DFT results

formula  symmetry  system  method  result
W2MoSi6  C2/m  (100) surface, 11.8 Å film  DFT (PBE)  ⟨d_NN⟩ 2.509 Å; separation of the film's two opposite outermost atomic planes 11.37 Å; minimum distance between any two atoms 2.356 Å
RbFe2As2(101)  I4/mmm, tetragonal  7.2 Å thick  DFT (PBEsol)  ⟨d_NN⟩ 2.520 Å; separation of the film's two opposite outermost atomic planes 6.126 Å; minimum distance between any two atoms 2.267 Å
titanium monosilicide(100)  Cmmm, orthorhombic  9.0 Å thick  DFT (PBEsol)  ⟨d_NN⟩ 2.613 Å; separation of the film's two opposite outermost atomic planes 7.298 Å; minimum distance between any two atoms 2.587 Å
SnSSe  P2_1/m, monoclinic  2D slab, 2-layer slab  r2SCAN+D3(BJ)  ⟨d_NN⟩ 2.615 Å; z_max − z_min of the atomic positions 9.344 Å; mean interlayer distance 6.151 Å
TaSSe  R3m  sheet, 2 layers  PBE+D3(BJ)  ⟨d_NN⟩ 2.512 Å; z_max − z_min of the atomic positions 9.399 Å; mean interlayer distance 6.147 Å
cesium iodide(110)  Fm-3m, cubic  8.3 Å thick  DFT (PBE)  ⟨d_NN⟩ 3.859 Å; separation of the film's two opposite outermost atomic planes 5.429 Å; minimum distance between any two atoms 3.834 Å
TiVGeSi3(100)  C2, monoclinic  6.2 Å thick  DFT (PBE)  ⟨d_NN⟩ 2.503 Å; separation of the film's two opposite outermost atomic planes 4.556 Å; minimum distance between any two atoms 2.405 Å
antifluorite lithium oxide(110)  -  14.7 Å thick  DFT (PBE)  ⟨d_NN⟩ 1.975 Å; separation of the film's two opposite outermost atomic planes 13.05 Å; minimum distance between any two atoms 1.927 Å
ScInSe3  P3m1, trigonal  2D slab, 3-layer slab  r2SCAN+D3(BJ)  ⟨d_NN⟩ 2.585 Å; z_max − z_min of the atomic positions 26.19 Å; mean interlayer distance 9.775 Å
trigonal dititanium carbide(11-20)  R-3m, rhombohedral  6.1 Å thick  DFT (PBEsol)  ⟨d_NN⟩ 2.035 Å; separation of the film's two opposite outermost atomic planes 4.538 Å; minimum distance between any two atoms 1.999 Å
PtNi3(001)  C2/c, monoclinic  7.3 Å thick  DFT (PBE)  ⟨d_NN⟩ 2.482 Å; separation of the film's two opposite outermost atomic planes 5.567 Å; minimum distance between any two atoms 2.452 Å
InGaAsSb(11-20)  P3m1, trigonal  6.4 Å thick  DFT-LDA  ⟨d_NN⟩ 2.534 Å; separation of the film's two opposite outermost atomic planes 5.067 Å; minimum distance between any two atoms 2.422 Å
Fe3Ni(010)  Cmmm, orthorhombic  7.8 Å thick  DFT (PBEsol)  ⟨d_NN⟩ 2.404 Å; separation of the film's two opposite outermost atomic planes 5.891 Å; minimum distance between any two atoms 2.376 Å
Sc2In2AlN5(010)  Imm2, orthorhombic  6.8 Å thick  DFT (PBEsol)  ⟨d_NN⟩ 2.180 Å; separation of the film's two opposite outermost atomic planes 4.664 Å; minimum distance between any two atoms 2.062 Å
TlInS2-II  R-3m  (11-20) surface, 5.8 Å film  DFT (PBEsol)  ⟨d_NN⟩ 2.608 Å; separation of the film's two opposite outermost atomic planes 4.227 Å; minimum distance between any two atoms 2.384 Å
GaAl2As3(100)  Imm2, orthorhombic  4.0 Å thick  DFT (PBEsol)  ⟨d_NN⟩ 2.403 Å; separation of the film's two opposite outermost atomic planes 2.506 Å; minimum distance between any two atoms 2.403 Å
Zr3C2(0001)  R-3c, rhombohedral  5.4 Å thick  r2SCAN meta-GGA  ⟨d_NN⟩ 2.030 Å; separation of the film's two opposite outermost atomic planes 2.615 Å; minimum distance between any two atoms 1.485 Å
Sn2Ge2H  -  2D slab, outermost H replaced by Br  DFT (PBE)  ⟨d_NN⟩ 2.548 Å; z_max − z_min of the atomic positions 16.49 Å; shortest interatomic distance between a substituted site and the remainder of the film 2.505 Å
Cd3SSeTe  Imm2  (100) surface, 6.6 Å film  DFT (PBE)  ⟨d_NN⟩ 2.623 Å; separation of the film's two opposite outermost atomic planes 5.094 Å; minimum distance between any two atoms 2.531 Å
B1 hafnium nitride(110)  -  4.8 Å thick  DFT (PBE)  ⟨d_NN⟩ 2.213 Å; separation of the film's two opposite outermost atomic planes 3.065 Å; minimum distance between any two atoms 2.208 Å
SiWN2(11-20)  P3m1, trigonal  4.3 Å thick  DFT (PBE)  ⟨d_NN⟩ 1.845 Å; separation of the film's two opposite outermost atomic planes 3.292 Å; minimum distance between any two atoms 1.766 Å
Cs4RbF5(010)  C2/m, monoclinic  8.5 Å thick  DFT (PBE)  ⟨d_NN⟩ 2.801 Å; separation of the film's two opposite outermost atomic planes 6.452 Å; minimum distance between any two atoms 2.712 Å
PdPt  -  (101) film, about 11 Å thick ({111} on the underlying cubic axes), with Ni for the outermost Pd  DFT (PBE)  ⟨d_NN⟩ 2.679 Å; z_max − z_min of the atomic positions 9.008 Å; shortest interatomic distance between a substituted site and the remainder of the film 2.617 Å
CoAl2  I4/mmm  (001) surface, 8.3 Å film  DFT (PBEsol)  ⟨d_NN⟩ 2.478 Å; separation of the film's two opposite outermost atomic planes 6.715 Å; minimum distance between any two atoms 2.474 Å
Ni2GeSi(010)  P2_1/m, monoclinic  8.5 Å thick  DFT (PBEsol)  ⟨d_NN⟩ 2.267 Å; separation of the film's two opposite outermost atomic planes 6.987 Å; minimum distance between any two atoms 2.232 Å
211 MAX phase vanadium aluminum carbide(10-10)  -  5.0 Å thick  DFT (PBEsol)  ⟨d_NN⟩ 2.142 Å; separation of the film's two opposite outermost atomic planes 6.222 Å; minimum distance between any two atoms 1.977 Å
chalcopyrite silver indium selenide(110)  -  8.8 Å thick  DFT (PBE)  ⟨d_NN⟩ 2.591 Å; separation of the film's two opposite outermost atomic planes 7.493 Å; minimum distance between any two atoms 2.525 Å
InAl2P2As(11-20)  P3m1, trigonal  4.0 Å thick  DFT (PBEsol)  ⟨d_NN⟩ 2.358 Å; separation of the film's two opposite outermost atomic planes 2.938 Å; minimum distance between any two atoms 2.295 Å
CuAl3  C2/m  (010) surface, 4.2 Å film  DFT (PBEsol)  ⟨d_NN⟩ 2.642 Å; separation of the film's two opposite outermost atomic planes 2.902 Å; minimum distance between any two atoms 2.451 Å
YZnPO  R-3m  (11-20) surface, 5.8 Å film  DFT (PBEsol)  ⟨d_NN⟩ 2.259 Å; separation of the film's two opposite outermost atomic planes 4.298 Å; minimum distance between any two atoms 2.140 Å
scandia(11-20)  R3m, rhombohedral  10.2 Å thick  DFT (PBEsol)  ⟨d_NN⟩ 1.991 Å; separation of the film's two opposite outermost atomic planes 9.087 Å; minimum distance between any two atoms 1.933 Å
Ca2SbBr(11-20)  P-6m2, hexagonal  7.9 Å thick  DFT (PBEsol)  ⟨d_NN⟩ 2.981 Å; separation of the film's two opposite outermost atomic planes 5.671 Å; minimum distance between any two atoms 2.967 Å